First-principles data

compound & symmetry & case & method & remark & result \\
\hline
PdIn$_{2}$F$_{5}$ & P4/mmm & (001) in-plane biaxial strain of +2% & MVS & doubtful: the k-mesh, or the interpolation on it, may be too coarse & reflectance at 589 nm 4.547 %; refractive index at a wavelength of 589 nm 1.541; absorption index k at 589 nm 0.033 \\
Hf$_{3}$Ir$_{2}$PdGaAl$_{2}$ & Amm2 & - & PBEsol & - & reflectance at 589 nm 51.86 %; absorption index k at 589 nm 2.973; refractive index at a wavelength of 193 nm 1.307; absorption index k at 193 nm 2.319 \\